Computed values

According to PBEsol, ordered Ga0.5Al0.5P in #156 ((0001) biaxial strain, ε = +2%) has a volume of 20.9 Å³ per atom. At the PBEsol level, Ta3VN4 in #187 shows a shear modulus (Hill average) of 253.3 GPa, a Young's modulus (Hill average) of 613.6 GPa, an elastic constant C11 of 658.6 GPa, an elastic constant C12 of 203.9 GPa, an elastic constant C13 of 152.8 GPa and an elastic constant C33 of 865.6 GPa.